Within HSE06+D3, a 2D slab of Mo₂SSe₂Te [Cm] (1 layer) (remark: doubtful) is found to have an electron affinity (EA) of 3.39 eV.